Crystal & Space group & Theory & Volume [Å³/atom] \\
\hline
BaZnBe2O4 & P-62c & GGA-PBEsol & 11.9 \\